Calculations on the (-111) surface of CsK4BaMg8Ga8(NO)F48·2H2O (P1) with r2SCAN meta-GGA (remark: may be polar) yield a surface energy per unit area of 0.6 J/m2.